Computed values

Compound & Space group & Theory & Harmonic average of the effective mass of holes over crystal directions [m_e] \\
\hline
HfSi$_6$C$_7$ & Imm2 & PBEsol & 0.700 \\